Within HSE06 ΔSCF on r2SCAN geometries, Al on Zr's site next to Ga on Zr's site in monoclinic ZrO2 (P21/c) (charge -2, atom: Ga with 5 O at 1.92 to 2.06 Å, part of the defect) (remark: such values missed their lab check, which had only other elements) is found to have a Ga 2p core-level binding energy shift relative to substitutional Ga on the Zr site in charge state -1 of -0.13 eV.
Within DFT (r2SCAN), an O atom (bonded to 3 Ga and 1 Zn; 3.98 Å from the defect) at an O vacancy holding two H (charge 0; as two H on metals; the missing O was bonded to 3 Ga; nearest metals Ga at 1.7 Å, Ga at 1.9 Å, Ga at 2.3 Å, Ga at 3.3 Å and Ga at 3.4 Å) in amorphous oxide of Ga and Zn in the atomic ratio 5:1 (remark: not checked against measurements; a learned potential made the glass; with the core hole its sign may differ) is found to have an O 1s XPS binding energy shift (initial-state approximation) referenced to the mean of all O sites in the defect-free film of 0.02 eV and an initial-state ΔBE(O 1s) vs. the same atom without the defect of -0.02 eV.
atomic O on the Rh(111) surface (the most weakly bound atom of an adsorbed layer of 14.2 O atoms/nm² (8 per cell), with the others left on the surface, most stable site) was studied in rev-vdW-DF2, where its max. host atom displacement (combined effect of all O in the cell) equals 0.18 Å and its lattice distortion energy of the host per cell, induced by all O atoms together equals 0.63 eV.
the gas-phase dissociative ionization e⁻ + SbCl3(OMe2) → SbCl2(OMe2) + Cl⁺ + 2 e⁻ was studied in CCSD(T)//ωB97X-D3(BJ) (remark: not checked against measurements), where its reaction threshold energy from thermochemistry at 0 K equals 16.33 eV.
Within DFT (r2SCAN), R3m-phase InGaZnO4 doped on the Zn site at Re/(Re + Zn) = 11.1 at.% (1.4×10²¹ Re atoms/cm³) (crystal with Ga and Zn in separate layers, periodic array of neutral dopants, at the undoped r2SCAN lattice, site symmetry 1, no spin-orbit coupling) (remark: not checked against measurements; another form is close in energy, and other methods may prefer it) is found to have a calculated mean energy of the second-lowest spin-majority Re d level within the gap, measured from the valence-band maximum of 1.37 eV, a calculated bottom of the second-lowest majority-spin Re d level in the gap (above the valence band edge) of 1.35 eV, a calculated top of the second-lowest majority-spin Re d level in the gap (above the valence band edge) of 1.39 eV, a fractional occupation of the second-lowest majority-channel Re d level in the gap of 100 % and a share on Re of the second-lowest majority-spin Re d level in the gap of 68 %.
Within DFT (r2SCAN), B at the coincidence interface of Cu(111) with O-terminated α-quartz SiO2(0001) (one solute atom per 0.66 nm², matched at 4:1 surface cells, rotated by 0°, SiO2 strained by 2.8% and 2.8%) (remark: not checked against measurements; an idealized interface, with no sites tried inside the SiO2; the fracture surfaces are metastable; the conductor would break within itself first; the bare oxygen-rich face may have a lower form) is found to have a fracture-surface segregation energy of an interstitial solute relative to bulk Cu, solute on the Cu side (negative if bound) of -1.25 eV.
A Ga atom (bonded to 4 O; 3.93 Å from the defect) at an O vacancy holding one H (charge -1; as H on metal; the missing O was bonded to 2 In and 2 Ga; nearest metals In at 1.8 Å, Ga at 2.0 Å, In at 2.1 Å, Ga at 2.5 Å and Ga at 3.7 Å) in amorphous oxide of In and Ga in the atomic ratio 1:2 was studied in DFT (r2SCAN) (remark: such values missed their lab check; a learned potential made the glass; metals trap two of the electrons, and in HSE06 such forms are almost never as stable as charge +1; the sign means little, as η is near 1), where its ⁷¹Ga quadrupolar coupling constant C_Q equals 26.0 MHz and its quadrupolar asymmetry parameter ηQ equals 0.99.
Within TASK on r2SCAN+rVV10 geometries, the Ir(111)/w-Al0.86B0.14N(0001)/Ir(111) capacitor in short circuit (8 cation planes thick, ordered alloy with zigzag chains of the rarer cation, fcc Ir strained to fit the film, abrupt single-domain model) (remark: the same calculation in HSE06 missed its lab check) is found to have a Φn (P pointing away from the interface) of 4.43 eV, an electron barrier Φe at the interface with positive bound polarization charge of 3.66 eV, an EF − EV at the interface that the polarisation points away from of 1.65 eV and a hole Schottky barrier height with polarization pointing toward the interface of 2.42 eV.
The reaction SiH3Cl(g) → SiH3* + Cl* (dissociative adsorption; SiH3 goes to the Ge atom and Cl to the Sn atom) at neighbouring atoms of two dimers in one row (bare Ge and bare Sn) on otherwise H-terminated Ge(001)-(2×1) (2.56 nm² cell) was studied in transition-state theory on RPBE//r2SCAN+rVV10 (remark: r2SCAN+rVV10 missed its lab check on barriers), where its common logarithm of the barrier-crossing frequency per free site, in s⁻¹, from the gas at 1 Torr and 300 °C equals -6.0, its common logarithm of the barrier-crossing frequency per free site, in s⁻¹, from the gas at 1 Torr and 400 °C equals -4.8 and its common logarithm of the barrier-crossing frequency per free site, in s⁻¹, from the gas at 1 Torr and 500 °C equals -3.9.
Within DD-PBE0, Cl occupying the oxygen site in amorphous 1:3:2 In-Ga-Zn oxide (at an O site originally bonded to Ga at 1.82 Å, Ga at 1.88 Å, Zn at 1.94 Å) (remark: a learned potential made the glass; not checked against measurements; one site in one model) is found to have a Fermi level, counted upwards from the conduction band minimum, at which the ion takes two electrons and parts into a neutral O vacancy and a distant ion (charge +1) of -0.37 eV.
Sb on Y's site in cubic Y2O3 (Ia-3) (on the Y site with 6 O neighbours at a mean 2.28 Å, net spin 1 μB at charge +1 and 0 μB at charge 0) was studied in DFT (r2SCAN) (remark: one charge is never the lowest (negative U); such values missed their lab check), where its 0 K emission peak width (FWHM) for capture of a CBM electron by the +1 charge state equals 0.54 eV.
Within rev-vdW-DF2, the band of the C-H stretch of CH3 bonded to N (the 3rd highest in wavenumber of 3 such; one mode per cell) at the reacting site after the step O-H* + Hf(NMe2)4 → O-Hf(NMe2)3* + HNMe2 on AlN(10-10) passivated with one OH group on every outermost Al and one H atom on every outermost N (0.9 nm² cell) (remark: not checked against measurements; the product may have lower forms) is found to have a per-cell infrared absorption intensity for light polarized normal to the surface of 6.5 km/mol.
Within HSE06-D3(BJ)//r2SCAN+rVV10 with a CCSD(T) cluster correction, the etch step (*O)SiF3 + CHF3(g) → *OCHF2 + SiF4(g) (CHF3 breaking the last Si-O back bond; once the site has reacted with 2 HF) on a-SiO2 with 4.1 F atoms/nm² (at the Si that starts bonded to F at 1.56, F at 1.57, F at 1.57 and O at 1.60 Å, whose 1.60 Å bond breaks, 1.45 nm² cell) (remark: not checked against measurements; a better way to the gas may need less; one patch of a glass that a learned potential made; one site of one small amorphous model; the surface is metastable, as it has a lower form) is found to have a desorption energy of the gas-phase product of 0.26 eV.
Si3Ge (P-4m2) with a substitutional Sn concentration of 1.9×10²⁰/cm³ (0.521% of Si lattice sites) (ordered alloy, periodic array of neutral dopants, site beside 2 Si and 2 Ge, at the undoped r2SCAN lattice, site symmetry mm2, no spin-orbit coupling) was studied in TASK on r2SCAN geometries (remark: not checked against measurements; another form is close in energy, and other methods may prefer it), where its number of free carriers per dopant atom in the host bands equals 0.00.
Within r2SCAN + one-dimensional multiphonon theory with HSE06 coupling, a N dopant on an O site in tetragonal GeO2 (net spin 1 μB at charge +2 and 0 μB at charge +1, in a metastable form at charge +2) (remark: one charge is never the lowest (negative U); one charge would lose its carrier to a band; other routes probably dominate; such values missed their lab check badly, and real capture can be far faster) is found to have a σn(T = 300 K) for direct multiphonon capture of an electron at a defect of charge +2 of 6.2e-16 cm².
Within DFT-PBEsol, a single Zn atom adsorbed at the B step edge (triangular microfacet) of Ru(0001) is found to have a nearest-neighbour distance to Ru at the foot of the step of 2.54 Å, an atoms-in-molecules (Bader) charge at the step foot of 0.19 e and an absolute value of the Hirshfeld magnetic moment at the step's foot of 0.00 μB.
calcium and tin co-doped AlN, hexagonal BN-like polymorph with planarity enforced, 25% and 25% of cation sites respectively (stress-free, one quasi-random Al24Ca12Sn12N48 cell) was studied in r2SCAN+rVV10, where its N effective coordination number equals 3.8 and its d_mean(N), bond length equals 2.047 Å.
SiH3SiH2SiH2 adsorbed on the Si-terminated TaSi2(10-12) surface pre-covered by 9.2 Cl nm⁻² (1.53 nm² cell) was studied in optB88-vdW//rev-vdW-DF2 (remark: the same calculation in rev-vdW-DF2 missed its lab check on clean surfaces; the surface itself rearranges; the layer rearranges into a higher form than its reference, and a lower one may exist; the layer has a lower arrangement that the search missed; may include a further rebuilding of the surface; the layer is metastable), where its formation energy relative to SiH4(g) and H2(g) equals 0.76 eV.
a single hafnium atom in place of Ni in the top plane of the ferromagnetic Ni (100) surface was studied in BEEF-vdW on rescaled rev-vdW-DF2 geometries (remark: the same calculation in rev-vdW-DF2 missed its lab check on pure metals), where its Hf_Ni defect formation energy (μ_Hf from solid Hf, μ_Ni from ferromagnetic bulk Ni) equals -1.59 eV and its segregation energy E_seg with respect to the same type of site at a depth of 5.2 Å (negative if this site is favoured) equals -0.39 eV.
Within HSE06 ΔSCF on r2SCAN+rVV10 geometries, a C atom (in C5H9O2; bonded to 3 H and C; one of 3 alike) of reacted tBuCOOH (split into C5H9O2 (on Hf) and H (on O)) on hydroxylated (-111) surface of monoclinic HfO2 with 2.3 terminal and 2.3 bridging OH groups per nm² (coverage 0.76 per nm²) (remark: not checked against measurements; other products may be lower) is found to have a core-level C 1s binding-energy shift (relative to C bonded to 3 H and C in gaseous tBuCOOH, a mean over 3 such atoms) of -0.57 eV.
Within DFT (r2SCAN), a complex of a Zn dopant on an Al site and a Mg dopant on an Al site in α-Al2O3 (in its lowest form at each charge) (remark: not checked against measurements) is found to have a relaxation volume for q = +1, EF at the VBM of 8.5 Å^3 and a relaxation volume (charge state +1, electron reservoir at the CBM) of 16.4 Å^3.
Within optB88-vdW//rev-vdW-DF2, Ru(chd)(CO)3 adsorbed on Ru/Si-terminated CsCl-type RuSi(110) (chd: 1,3-cyclohexadiene) (remark: the same calculation in rev-vdW-DF2 missed its lab check) is found to have an adsorption energy, with more negative values meaning stronger binding of -1.84 eV and a reaction energy to form it from solid ruthenium and gaseous CH4, H2O and H2 of 9.85 eV.
An H atom (neighbours In at 1.81 Å (which has 5 O), Zn at 2.19 Å (4 O); nearest O at 2.47 and 2.59 Å) at interstitial H (charge -1; as H on metal; nearest metals In at 1.8 Å, Zn at 2.2 Å, Zn at 2.5 Å, In at 2.7 Å and In at 3.0 Å) in amorphous oxide of In and Zn in the atomic ratio 2:1 was studied in DFT (r2SCAN) (remark: such values missed their lab check, which had only other elements; a learned potential made the glass; usually not the lowest form at this charge; includes a lasting rearrangement of the glass), where its ²H quadrupole coupling constant C_Q equals 0.048 MHz and its quadrupolar asymmetry parameter ηQ equals 0.03.
Within RPBE, bcc W Σ3 (111)[1-10] symmetric tilt grain boundary containing Al solute (one solute atom per 0.70 nm²) (remark: the same calculation in r2SCAN missed its lab check) is found to have a segregation energy at the most stable site, relative to a substitutional site in bulk W (negative = favorable segregation) of -0.33 eV.
An O atom (bonded to 1 In and 3 Zn; 3.92 Å from the defect) at interstitial H (charge +1; as a hydroxyl; nearest metals Zn at 2.3 Å, Zn at 2.5 Å, Zn at 2.5 Å, Zn at 2.5 Å and In at 2.6 Å) in amorphous oxide of In and Zn in the atomic ratio 1:3 was studied in DFT (r2SCAN) (remark: not checked against measurements; a learned potential made the glass; without the cell's charged background, about 0.2 eV higher per unit of positive charge; with the core hole its sign may differ), where its O 1s XPS binding energy shift (initial-state approximation) referenced to the mean of all O sites in the defect-free film equals 0.41 eV and its initial-state ΔBE(O 1s) vs. the same atom without the defect equals 0.18 eV.
Ga on Mg's site next to interstitial H in MgO (Fm-3m) (charge 0) was studied in DFT (r2SCAN) (remark: such values missed their lab check, which had only other elements), where its ΔEB(Mg 2p) relative to the perfect crystal (initial state, mean of 3 atoms 2.6 Å from the defect centre) equals 0.15 eV, its Mg 2p binding energy shift relative to defect-free bulk in the initial-state approximation (single atom 3.0 Å from the defect centre) equals -0.04 eV, its ΔEB(Mg 2p) relative to the perfect crystal (initial state, mean of 3 atoms 3.4 Å from the defect centre) equals 0.25 eV and its ΔEB(Mg 2p) relative to the perfect crystal (initial state, mean of 2 atoms 4.0 Å from the defect centre) equals -0.51 eV.
Within r2SCAN+rVV10, the band of the bend of IrH bonded to 9 Ir (the higher in wavenumber of 2 such; one mode per cell) at the reacting site after the step H2O → OH* + H* (H2O dissociates at a bond to H) on bare Ir(111) surface (1.0 nm² cell) (remark: not checked against measurements; the product may have lower forms) is found to have a per-cell infrared absorption intensity for light polarized normal to the surface of 2.4 km/mol.
Co in an interstitial position in Ge (at the measured lattice, charge +1, spin 1, about Td symmetry, nucleus: Ge with 4 Ge at 2.44 to 2.45 Å, 4.98 Å from the atom with the most spin, mean of 4 alike) was studied in hybrid DFT (HSE06) (remark: the isotropic part lacks core polarization), where its ⁷³Ge principal hyperfine coupling constant of smallest magnitude equals 1.15 MHz, its intermediate-magnitude principal value of the ⁷³Ge hyperfine tensor equals 1.15 MHz and its germanium-73 hyperfine interaction along the principal axis of strongest coupling equals 1.23 MHz.
Within DFT (r2SCAN), an O atom (bonded to 3 In and 1 Zn; 3.58 Å from the defect) at an O vacancy (charge +2; the missing O was bonded to 2 In and 1 Ga; nearest metals In at 2.5 Å, Ga at 2.6 Å, In at 2.6 Å, In at 3.2 Å and In at 3.5 Å) in amorphous In-Ga-Zn oxide (In:Ga:Zn = 4:1:1) (remark: such values missed their lab check; a learned potential made the glass; the sign means little, as η is near 1) is found to have a ¹⁷O quadrupole coupling C_Q (eQV_zz/h) of -0.64 MHz and a quadrupolar asymmetry parameter ηQ of 0.94.
Within HSE06 on r2SCAN geometries, 1.3×10²¹ cm⁻³ V-doped SiC (polytype 4H, P63mc, Si-site dopant fraction 2.78%) (periodic array of neutral dopants, site beside 4 C (quasi-cubic), at the undoped r2SCAN lattice, site symmetry m, no spin-orbit coupling) (remark: not checked against measurements; another form is close in energy, and other methods may prefer it; one dopant per cell can't show mixed charge states) is found to have a number of free carriers per dopant atom in the host bands of 0.00.
Within a collision-limit estimate on ωB97M-V//PBE0-D3(BJ), the gas-phase reaction W(PF3)3 → W(PF3)2 + PF3 (remark: not checked against measurements) is found to have an upper-limit estimate of log10(k∞ / s⁻¹) at T = 200 °C of -8.2, an upper-limit estimate of log10(k∞ / s⁻¹) at T = 300 °C of -3.1 and an upper-limit estimate of log10(k∞ / s⁻¹) at T = 400 °C of 0.4.
BP (F-43m) with S on 6.25% of the P sites (2.7×10²¹ cm⁻³) (periodic array of neutral dopants, at the undoped r2SCAN lattice, no spin-orbit coupling) was studied in TASK on r2SCAN geometries (remark: the same calculation in HSE06 missed its lab check), where its Drude effective mass of the dopant-free host with as many conduction electrons, modelled with rigid bands equals 0.418 m₀ and its unscreened Drude plasma frequency of the pure host with equivalent rigid-band electron doping equals 2.97 eV.